Formula  Case  Method  Remark  Lowest formation energy plus long-range migration barrier (charge +1) [eV]
H interstitial defect in a low-density amorphous InGaZnO4 network (5.24 g cm⁻³)  168-atom sample no. 3, Fermi level at the conduction band minimum, against ½H2  HISS  a learned potential made the glass; the activation energy is too high, to judge by measurements  0.49